According to r²SCAN + spin-orbit coupling, LiMnAsO4 (Pnma) has a magnetocrystalline anisotropy K of 0.039 MJ/m³ and a magnetocrystalline anisotropy (MCA) of 0.020 meV per magnetic atom.
According to r2SCAN meta-GGA, K2U3Te4O18 (P-1) has a zz component of the K electric-field-gradient tensor in its principal axis system of -0.86 ×10²¹ V/m², an electric field gradient asymmetry η at the potassium nucleus of 0.80, an unsigned quadrupole coupling constant (QCC) of K of 1.25 MHz and a max. NQR freq. (K) of 0.690 MHz.
At the r2SCAN meta-GGA level, rhombohedral Mg2FeCo3 (R-3m, #166) shows an absorption cross section per unit volume of a small sphere in water from 400 to 700 nm of 20 μm²/μm³ and an absorption cross section per unit volume of a small sphere in water from 700 to 1350 nm of 4.3 μm²/μm³.
At the r2SCAN meta-GGA level, tetragonal BaLa2PtO5 (P4/mbm, #127) shows an effective mass of holes in the a–b plane of 4.2 mₑ and a hole effective mass along the c axis of 1.4 mₑ.
According to r²SCAN+rVV10, tetragonal Ni5SnTe2 (I4/mmm, #139) has a net magnetization of 0.00 μ_B/atom.
According to r2SCAN meta-GGA, orthorhombic CoRh2Pt5 (Fmmm, #69) has a PDOS(EF) of cobalt 3d orbitals per eV per atom of Co of 0.97, a PDOS(EF) of rhodium 4d orbitals per eV per atom of Rh of 1.35 and a PDOS(EF) of platinum 5d orbitals per eV per atom of Pt of 0.81.
At the r2SCAN meta-GGA level, Ti5Ir3 (P63/mcm) shows a N(EF) of 1.08 per eV per atom.
According to r2SCAN meta-GGA, cubic Sr3CaAu4 (Im-3m, #229) has a zz component of the Sr electric-field-gradient tensor in its principal axis system of -1.43 ×10²¹ V/m², an electric field gradient asymmetry η at the strontium nucleus of 0.00, an unsigned quadrupole coupling constant (QCC) of Sr of 10.5 MHz, a max. NQR freq. (Sr) of 1.76 MHz and a zz component of the Ca electric-field-gradient tensor in its principal axis system of 0.00 ×10²¹ V/m².
At the r2SCAN meta-GGA level, Mg2Fe12P7 (Pm) shows a magnetization of 0.009 T and a spin polarisation at the Fermi level of -17 %.
At the HSE06 hybrid DFT level, hexagonal CeCuSn (P63mc, #186) shows a calculated band-gap energy of 0.00 eV.
At the r²SCAN+rVV10 level, CaAgScTe3 (C2/m) shows an elastic shear modulus of 22.2 GPa, a tensile modulus of 57.9 GPa, a Poisson's coefficient ν of 0.30, a density of 5.65 g/cm3, a bulk modulus under hydrostatic loading of 48.9 GPa and a Ranganathan–Ostoja-Starzewski anisotropy index of 0.20.
At the r2SCAN meta-GGA level, orthorhombic Zr2W3Si4 (Pnma, #62) shows a zz component of the Zr electric-field-gradient tensor in its principal axis system of -1.64 ×10²¹ V/m², an electric field gradient asymmetry η at the zirconium nucleus of 0.57, an unsigned quadrupole coupling constant (QCC) of Zr of 6.97 MHz and a max. NQR freq. (Zr) of 1.98 MHz.
At the r2SCAN meta-GGA level, tetragonal HgMn(SCN)4 (I-4, #82) shows a modulus of the Mn atomic spin moment with SO coupling of 3.92 Bohr magnetons.
According to r²SCAN+rVV10, rhombohedral InSbSe2 (R-3m, #166) has an absorption cross section per unit volume of a small sphere in water from 400 to 700 nm of 12 μm²/μm³ and an absorption cross section per unit volume of a small sphere in water from 700 to 1350 nm of 2.2 μm²/μm³.
At the r2SCAN meta-GGA level, orthorhombic AgIn2 (Cmmm, #65) shows a N(EF) of 0.35 per eV per atom.
At the r²SCAN+rVV10 level, monoclinic Ba6AsSe3S2 (C2/m, #12) shows a net magnetization of 0.00 μ_B/atom.